Q: What does r2SCAN give for Al10 Nb1 Pt4 Ta1 in Cmmm, no. 65?
A: The mean Ta–neighbor distance (12 nearest neighbors) is 2.853 Å.